* NiRu2Al3 (space group P-3m1): WC density of states within about 0.2 eV of the Fermi energy 0.239 states/eV per atom
* Cu3Co (space group Cmmm, no. 65), +2% strain applied along the [100] axis: DFT-PBE density of states within about 0.2 eV of the Fermi energy 0.679 states/eV per atom, avg. Fermi velocity vF 3.420 10⁵ m/s, degree of spin polarisation around EF -49.90 %, maximum site-projected spin moment 1.343 Bohr magnetons
* NiIrSi2 (space group Pmm2, no. 25): DFT-PBE density of states within about 0.2 eV of the Fermi energy 0.296 states/eV per atom, avg. Fermi velocity vF 5.311 10⁵ m/s
* Nb2PbSrO6 (space group P4/mmm, no. 123), (001) plane strained biaxially by +1%: optB88-vdW density of states within about 0.2 eV of the Fermi energy 0.329 states/eV per atom, E_strain 2.982 meV atom⁻¹, direction-averaged in-plane stress σip (positive for tension) 3.495 GPa
* ordered ZrSi0.75Ge0.25 (space group P2/m, no. 10), cell parameters taken from Ti4Si3Ge: DFT-PBEsol density of states within about 0.2 eV of the Fermi energy 0.335 states/eV per atom
* Zn3Zr (space group Pm-3m, no. 221), cell parameters taken from ZrHg3: r2SCAN+rVV10 density of states within about 0.2 eV of the Fermi energy 0.784 states/eV per atom, avg. Fermi velocity vF 4.034 10⁵ m/s
* Pt2WSe6, two-dimensional crystal: DFT-PBEsol (remark: doubtful: the average over energy may be far from the value at the Fermi level itself, and can even change the other way) density of states within about 0.2 eV of the Fermi energy 0.660 states/eV per atom
* InSb (space group Pmmn, no. 59), (100) plane strained biaxially by -0.5%: revPBE+D3(BJ) density of states within about 0.2 eV of the Fermi energy 0.569 states/eV per atom, avg. Fermi velocity vF 8.246 10⁵ m/s, E_strain 0.310 meV atom⁻¹, direction-averaged in-plane stress σip (positive for tension) -0.419 GPa
* AlInAsSb (space group P3m1, no. 156), -3% [11-20] uniaxial strain, lateral dimensions fixed: DFT (LDA) density of states within about 0.2 eV of the Fermi energy 0.061 states/eV per atom, uniaxial stress (tension positive) -2.879 GPa
* Bi2WTe6 (space group R-3), at 1.5 GPa: RPBE density of states within about 0.2 eV of the Fermi energy 0.544 states/eV per atom
* B2 RhAl, cell parameters taken from MnRh: DFT-PBE density of states within about 0.2 eV of the Fermi energy 0.302 states/eV per atom, Hill shear modulus 80.77 GPa, E_Hill 209.1 GPa, c11 252.2 GPa, c12 127.7 GPa, c44 96.19 GPa
* WCo2 (space group P-3m1), on the lattice of FeCo2: DFT-PBEsol density of states within about 0.2 eV of the Fermi energy 1.112 states/eV per atom, avg. Fermi velocity vF 3.295 10⁵ m/s